Simulation summary

| crystal | space group | system | method | remark | result |
|---|---|---|---|---|---|
| SnSeTe | C2/m | - | GGA-PBEsol | - | cell volume per atom 27.4 Å³/atom |
| Nb3Ir | Pm-3n | - | v2-sregTM | - | N(E) within ~0.4 eV of EF 0.757 states/eV per atom |
| ZrGeSeTe3 | No. 36 | 2D sheet, 1 layer | rVV10 | - | cleaving energy 0.44 J/m2 |
| SrMg5O6 | C2/m | - | HSE | - | calculated Eg 5.65 eV |
| MgMnF4(001) | No. 15 | 3.6 Å film | HSE | - | magnetization M 0.83 μB per atom |
| RbCo3O6 | - | film, in (010) orientation,, about 13 Å thick (on the ordered crystal's own axes) | HSE | doubtful | electron work function 6.16 eV |
| cubic GaSb | - | substitutional Te impurity at the Sb site (Te_Sb), 1 in 16 | r²SCAN | - | cell parameter a 6.162 Å; average distance from the impurity site to the 4 nearest atoms 2.764 Å; change in average atomic volume 1.471 % |
| SrAg2Zn(11-20) | No. 166 | 6.8 Å film | r²SCAN | - | electron work function 3.50 eV |
| K2Al2Se3S | P1 | - | HSE | - | threshold energy for strong absorption (10 per micrometer) 4.960 eV; R(589 nm) 11.10 %; n(589 nm) 1.999; imaginary part of the refractive index at 589 nm 0.000; n(193 nm) 2.563; imaginary part of the refractive index at 193 nm 1.120 |
| MoVS3Se | No. 8 | 2D sheet, 2 layers | HSEsol | - | N(E) within ~0.2 eV of EF 0.332 states/eV per atom |
| Mn2FeNi | I-4m2 | - | r²SCAN | doubtful | lowest q = 0 optical phonon frequency ν_opt (minus sign if imaginary) 70.24 cm^-1 |
| Mg2Pt(101) | No. 140 | 6.3 Å film | r2SCAN+SOC | - | γ_surf 1.22 J/m2 |
| Pd2Bi(10-10) | No. 189 | 6.7 Å film | HSE | doubtful: the k-mesh, or the interpolation on it, may be too coarse | electron work function 4.34 eV |
| V2WMoSi8 | P2/m | Nb substituting for V (site 2 of 2), 1 in 4 | r2SCAN+SOC | - | ΔE_sub 0.07 eV |
| Sc5GeSe2S3 | C2/m | - | HSE12s | - | cell volume per atom 20.6 Å³/atom |
| Ta3WMo2(100) | No. 65 | 9.2 Å film | EAM (force field) | - | γ_surf 2.19 J/m2 |
| Sn3Ge2Si3 | P3m1 | neutral Si-on-Ge antisite (next to 4 Si), 32-atom cell, from the pure elements | optPBE-vdW | doubtful: it includes the strain energy of another functional's geometry | defect formation energy 0.03 eV |
| Pt3TeSe5 | - | Sb substituting for Te in a sheet, 1 in 4 | HSE | - | calculated largest energy gap near the Fermi level 1.313 eV; calculated highest occupied to lowest unoccupied eigenvalue gap 0.000 eV |
| Ca2Rh3P | No. 166 | substitutional Ni impurity at the Rh site (Ni_Rh), 1 in 12 | HSE03 | - | N(E) within ~0.4 eV of EF 0.374 states/eV per atom |
| LaNiSnSi(001) | No. 63 | 4.3 Å film | r²SCAN | - | mean distance to the closest neighbouring atom 2.550 Å; geometric slab thickness excluding atomic radii 2.560 Å; minimum interatomic distance 2.259 Å |
| SrLaGe4 | No. 119 | neutral missing Sr atom (v_Sr), 30-atom cell | r²SCAN | - | mean radial displacement of the defect's first coordination shell (positive outward) -0.063 Å; largest displacement magnitude among host-lattice atoms 0.291 Å |
| Y3Au2Ag3 | No. 189 | - | TM | doubtful: it includes the strain energy of another functional's geometry | formation energy -0.45 eV per atom |
| NaHS | R3m | (11-20) surface, 19.9 Å film | GGA-PBEsol | - | E_vac − E_CBM 2.30 eV |
| TaS2 | No. 166 | - | r2SCAN+D3(BJ)-ATM+SOC | - | N(E) within ~0.4 eV of EF 0.440 states/eV per atom |